Simulation summary

| compound | space group | case | functional | remark | result |
|---|---|---|---|---|---|
| clean (0001) facet of Ru | - | tetrakis(dimethylamido)hafnium adsorbed on a full inhibitor layer of butanethiol (bound by BuSH → C4H9S* + ½ H2; 5.7 per nm²), surface cell area 1.57 nm² | transition-state theory on optB88-vdW//r2SCAN+rVV10 | not checked against measurements; with estimated vibrations | log10 of the rate constant of molecular desorption in s⁻¹ (150 °C) 11.4; log10 of the rate constant of molecular desorption in s⁻¹ (250 °C) 12.9 |
| Au | - | F in an interstitial position, lowest-energy state along the hop path | GGA-PBEsol | this method missed its lab check | relaxation volume 17.8 Å³ |
| SiBr3N(CH3)2(ads) → N(CH3)2(ads) + SiBr3(ads) on C49-TiSi2(021) (Si termination, a < c < b) | - | - | RPBE//rev-vdW-DF2 | only an estimate, as no saddle converged; the reactant is unbound in this method, so this means little | activation barrier from the adsorbed reactant 1.57 eV |
| NH2-covered SiO2(101) in the α-cristobalite phase with an areal density of 4.9 NH2/nm² | - | reaction N-H* + RuO4 → N-RuO3(OH)*, surface cell area 1.63 nm² | rev-vdW-DF2//r2SCAN+rVV10 | r2SCAN+rVV10 missed its lab check on barriers; the slab has a lower form; the surface is metastable, as it has a lower form | activation barrier (from the adsorbed state) 1.32 eV; transition-state energy (relative to the separated reactants) 0.99 eV |
| an isolated pair of neutral He and Pt atoms | - | lowest electronic state found, spin-unrestricted | scalar-relativistic r2SCAN | - | net number of unpaired spins (0.35 Å apart) 0.00; net number of unpaired spins (0.4 Å apart) 0.00; net number of unpaired spins (0.45 Å apart) 0.00; net number of unpaired spins (0.5 Å apart) 0.00; net number of unpaired spins (0.6 Å apart) 0.00; net number of unpaired spins (0.7 Å apart) 0.00 |
| amorphous In-Zn oxide (In:Zn = 2:1) | - | O atom (bonded to 4 In at 2.14 to 2.28 Å) (the 2nd highest in coupling of 3 such), defect-free, quenched sample 1 | r2SCAN meta-GGA | such values missed their lab check; a learned potential made the glass | quadrupole coupling C_Q of ¹⁷O -1.48 MHz; field-gradient asymmetry η 0.37 |
| Ge dangling bond back-bonded to two Ge and one O near the Al2O3/Ge(001) interface | - | 0.9 Å into the Ge from interface 1, the upper (001) face of Ge against Al2O3, total charge +1, reaction: Ge-H + H on an anion → bare Ge + H2 | r2SCAN + harmonic transition-state theory | one path at one site in one model; only H's modes are counted; no tunnelling; not checked against measurements | kinetic isotope effect on the forward rate, hydrogen over deuterium (at 125 °C) 3.9; kinetic isotope effect on the forward rate, hydrogen over deuterium (at 400 °C) 2.4 |
| (Sr, H) co-doped anatase TiO2 (1 Sr_Ti + 2 H_i in 8 f.u.) | - | most stable of the configurations tested, unstressed P2 structure, axes as in ideal anatase with a ≤ b, single-domain constant-strain values at 0 K | GGA-PBEsol | the same calculation in r2SCAN+rVV10 missed its lab check | permittivity between fields of ±1 MV/cm (along b) 36.7; polarization induced by 1 MV/cm (along b, in the stiffer sense) 3.15 μC/cm²; energy density stored at 1 MV/cm (along b, in the stiffer sense) 1.57 J/cm³; polarization induced by 1 MV/cm (along b, in the softer sense) 3.17 μC/cm²; energy density stored at 1 MV/cm (along b, in the softer sense) 1.58 J/cm³ |
| C in place of one N atom 4.8 Å below the N-terminated ε-TaN(10-11) surface | - | - | rev-vdW-DF2 | run without spin, though it may be magnetic | height of C above the clean surface's top atoms -4.79 Å; displacement of C from the lattice site 0.01 Å; distance from C to the nearest Ta 2.07 Å; Bader charge of C -1.66 e; largest displacement of a host atom 0.03 Å |
| CoCp(CO)2 adsorbed on Si(100)-(2×1), with one OH and one H on each dimer, and every OH on the same side of the row | - | associative (non-dissociative) adsorption at 0.85 nm⁻² | r2SCAN+rVV10 | not checked against measurements | adsorption energy (negative if bound) -0.60 eV |
| fluorinated α-phase Al2O3(0001) with 10.2 F per square nanometre | - | ligand transfer F* + Al(CH3)3 → CH3* + AlF(CH3)2, which hands CH3 to a top Al atom (originally bonded to 2 O and 2 F), 1.37 nm² supercell | RPBE//r2SCAN+rVV10 | not checked against measurements; the starting site has a lower form | adsorption energy before reaction (negative if bound) -0.40 eV; reaction energy (from the separated reactants to the separated products) -0.39 eV; reaction energy (from the separated reactants to the adsorbed products, before desorption) -0.44 eV; desorption energy of the gaseous product 0.05 eV |
| bare W(110) | - | reaction Mo(C6H6)2 → C12H11Mo* + H* (by C-H scission) at a full inhibitor layer of acetylacetone (enol) (bound by Hacac → C5H7O2* + ½ H2; 2.7 per nm²), 1.48 nm² cell | optB88-vdW//r2SCAN+rVV10 | not checked against measurements; a structure isn't fully relaxed; the top may be a constrained point on the way into the layer | transition-state energy (relative to the separated reactants) 2.75 eV; shift of the transition-state energy by the inhibitor (inhibited less uninhibited surface, each at its best site) 5.61 eV |
| beta-Si3N4 | P63/m | interstitial N, charge 0, spin 1/2, about Cs symmetry, nucleus: Si with 4 N at 1.70 to 1.71 Å, 2.81 Å from the atom with the most spin | PBEsol on HSE06 geometries | - | net spin on the atom (in its Voronoi cell) 0.010 electrons |
| third transition state in the aqueous cleavage of the Si-O bond of Si(OSi(OH)3)2F-OSi(OH)3 (a cluster model of SiO2) by water | - | 3 further explicit waters, in pure water, associative path; at this point: H transfer | B3LYP-D4/C-PCM | - | Si-O distance (bond to the leaving group) 1.862 Å; magnitude of the imaginary frequency 636 cm-1 |
| gas-phase reaction BiH2Ph → BiH + C6H6 | - | - | PBE0-D3(BJ) | - | magnitude of the transition state's imaginary frequency 987 cm-1; Bi-H distance in the transition state (breaking bond) 1.867 Å; Bi-C distance in the transition state (breaking bond) 2.351 Å; C-H distance in the transition state (forming bond) 1.489 Å |
| CoSi | P213 | Cl in an interstitial position | PBEsol + defect scattering theory | not checked against measurements; only the initial slope, as a whole at.% may add far less; may not be converged with the cell's size; a host atom left its site as it relaxed | residual resistivity in the dilute limit 1340 μΩ cm per at.% |
| amorphous In-Zn-O with In:Zn = 1:1 | - | In atom (neighbours O at 2.02, 2.12, 2.13, 2.17 and 2.23 Å; nearest metal In at 3.22 Å; 2.8 Å from the defect) at interstitial H (charge +1; as a hydroxyl; nearest metals In at 2.6 Å, In at 2.6 Å, In at 2.7 Å, In at 2.8 Å and In at 2.8 Å) | LAK on r2SCAN geometries | such values missed their lab check, which had only other elements; a learned potential made the glass; includes a lasting rearrangement of the glass | quadrupole coupling C_Q of ¹¹⁵In -196 MHz; field-gradient asymmetry η 0.21 |
| CpH adsorbed on Si-terminated MnP-type RhSi(011) (axes b < a < c) | - | - | r2SCAN+rVV10//rev-vdW-DF2 | the same calculation in rev-vdW-DF2 missed its lab check | adsorption energy (negative if bound) -2.01 eV; formation energy (against CH4(g) and H2(g)) 4.76 eV |
| AlN | - | Ge-for-N substitution, charge 0, spin 1/2, about C1 symmetry, nucleus: N with 4 Al at 1.88 to 1.91 Å, 3.14 Å from the atom with the most spin, mean of 2 alike | PBEsol on HSE06 geometries | - | isotropic ¹⁴N hyperfine coupling a 10.7 MHz; axial ¹⁴N hyperfine coupling b (A∥ = a + 2b) 3.78 MHz; quadrupole coupling eQVzz/h of ¹⁴N 0.28 MHz; net spin on the atom (in its Voronoi cell) 0.075 electrons |
| 2×2 Ga adatom structure of clean GaN(0001) | - | neutral Zn atom on Ga's site, 1.05 nm² supercell | RPBE//r2SCAN+rVV10 | r2SCAN+rVV10 missed its lab check; the polar slab has an unscreened field | segregation energy from the fifth atomic layer to an adatom's place (negative if favourable) -0.70 eV; segregation energy from the fifth atomic layer to the top atomic layer (a site that bears an adatom) (negative if favourable) -0.61 eV; segregation energy from the fifth atomic layer to the top atomic layer (a threefold site) (negative if favourable) -0.70 eV; segregation energy from the fifth atomic layer to the third atomic layer (negative if favourable) -0.26 eV |
| gaseous Zr(NH2)2(NMe2)2 | - | - | PBE0-D3(BJ) | - | shortest Zr-N distance (centre to ligand) 2.033 Å; longest Zr-N distance (centre to ligand) 2.055 Å; intrinsic atomic orbital charge on the central Zr 1.44 e; Bader charge on the central Zr 2.43 e |
| reaction Mo((CH3)3CN)* → Mo* + (CH3)3CN* on Si-terminated tetragonal MoSi2(112) | - | - | harmonic transition-state theory on rev-vdW-DF2 | this method missed its lab check on barriers; a much lower path may exist | log10 of the forward rate constant in s⁻¹ (200 °C) -4.6; log10 of the forward rate constant in s⁻¹ (300 °C) -1.6; log10 of the forward rate constant in s⁻¹ (400 °C) 0.5; log10 of the backward rate constant in s⁻¹ (300 °C, per site at unit coverages) 1.5 |
| centrosymmetric orthorhombic (Pbcn) HfO2 with Si dopants on 6.25% of the metal sites | - | epitaxially strained to the (001) plane of the polar phase at -2% biaxial strain, in its own lowest-energy orientation, single Hf30Si2O64 SQS | r2SCAN+rVV10 | - | effective coordination number of Si 5.8; mean bond length of Si 1.829 Å; effective coordination number of Hf 5.8; mean bond length of Hf 2.082 Å; effective coordination number of O 2.8; mean bond length of O 2.053 Å |
| bare Cu(111) | - | reaction Zr(NMe2)4 → C8H23N4Zr* + H* (by C-H scission; Zr(NMe2)4 = tetrakis(dimethylamido)zirconium) at a full inhibitor layer of butanethiol (bound by BuSH → C4H9S* + ½ H2; 6.1 per nm²), 1.48 nm² cell, gas at 10 Pa | transition-state theory on rev-vdW-DF2//r2SCAN+rVV10 | not checked against measurements; a surface atom is drawn up, over an unknown barrier; from a constrained structure, not a true saddle; the final products' energy is unknown; with estimated vibrations | log10 of the net rate per site in s⁻¹, ignoring competing reactions (150 °C) -37.6; log10 of the net rate per site in s⁻¹, ignoring competing reactions (250 °C) -31.2; log10 of the net rate per site in s⁻¹, ignoring competing reactions (350 °C) -26.9 |
| 4H-SiC | - | S-for-C substitution, 4H polytype, hexagonal C site, neutral charge state, orientationally averaged | r2SCAN + T-matrix and Boltzmann transport | this method missed its lab check | lattice thermal conductivity at 300 K (1e17 defects/cm³) 428 W/(m K); lattice thermal conductivity at 300 K (1e18 defects/cm³) 422 W/(m K); lattice thermal conductivity at 300 K (1e19 defects/cm³) 377 W/(m K); lattice thermal conductivity at 300 K (1e20 defects/cm³) 246 W/(m K); lattice thermal conductivity at 300 K (1e21 defects/cm³) 115 W/(m K) |
| beta-Ga2O3 | C2/m | N on O's site, on the O site with 3 Ga neighbours at a mean 1.87 Å, net spin 0 μB at charge +1 and 1 μB at charge 0 | HISS | - | mass-weighted displacement ΔQ between the charge states (+1/0) 4.39 amu^½ Å; largest displacement of an atom between the charge states (+1/0) 0.61 Å |
| substitutional As at the Ni site 0.3 Å below the Ni/Si-terminated NiSi(111) surface | - | b < a < c setting, As relaxes off-site | rev-vdW-DF2 | this method missed its lab check on pure metals; reference state: metastable, as a structure with a displaced host atom lies over 1 eV lower | segregation energy (from the like site 4.0 Å deep, negative if this site is favored) -2.84 eV |
| SiHN(CH3)2_ads → SiN(CH3)2_ads + H_ads on silicon-terminated Mo3Si(110) | - | - | rev-vdW-DF2 | not checked against measurements | reaction energy (each species adsorbed separately) 0.27 eV |
| polar o-Hf0.5Zr0.5O2 co-doped on the cation sublattice with Ca (6.25%) and Nb (12.5%) | - | no applied stress, random alloy modelled by one Hf13Zr13Nb4Ca2O64 SQS, single-domain, axis convention: 1 the longest axis, 3 parallel to P on the fluorite-referenced branch | DFT-LDA | not checked against measurements | elastic constant C11 389 GPa; elastic constant C22 380 GPa; elastic constant C33 357 GPa; elastic constant C23 130 GPa; elastic constant C13 125 GPa; elastic constant C12 158 GPa |
| ordered Hf0.5Zr0.5O2 | Pc | Ga-for-Hf substitution, net magnetization 0 μB (q = -1), 1 μB (q = -2) | HSE06 hybrid DFT | one charge is never the lowest (negative U); such values missed their lab check | relaxation energy (charge -1, from the geometry of charge -2) 1.38 eV; Huang Rhys factor (charge -1, from the geometry of charge -2) 35; effective phonon energy (charge -1, along the -1/-2 configuration coordinate) 35 meV; effective phonon energy (charge -2, along the -1/-2 configuration coordinate) 28 meV |
| the gas-phase ligand exchange Pt(CH3)2(cod) + Si2H6 → PtH(CH3)(cod) + CH3SiH2SiH3 | - | cod: 1,5-cyclooctadiene | transition-state theory with Eckart tunneling on PBE0-D3(BJ)//ωB97X-D3(BJ) | not checked against measurements; part of the path wasn't followed, so the barrier may be higher | log10 of the rate constant in cm³ molecule⁻¹ s⁻¹ (100 °C, high-pressure limit) -22.8; log10 of the rate constant in cm³ molecule⁻¹ s⁻¹ (200 °C, high-pressure limit) -21.3; log10 of the rate constant in cm³ molecule⁻¹ s⁻¹ (300 °C, high-pressure limit) -20.3; log10 of the rate constant in cm³ molecule⁻¹ s⁻¹ (400 °C, high-pressure limit) -19.6 |
| gaseous In(OEt)3 | - | name: triethoxoindium | ωB97M-V without VV10//ωB97X-D3(BJ) | - | dipole moment 0.14 D |